Within PBEsol, Nb on Al's site paired with one Al vacancy in Al3Nb (I4/mmm) (D022 structure) (remark: not checked against measurements) is found to have an association energy (> 0 is attractive) for Al vacancy and Nb on Al's site of 0.36 eV.
substitutional V on the W site next to a vacancy of Se in a freestanding 2H-WSe2 monolayer was studied in HSE06 (remark: not checked against measurements), where its association energy (> 0 is attractive) for neutral defects equals 0.10 eV.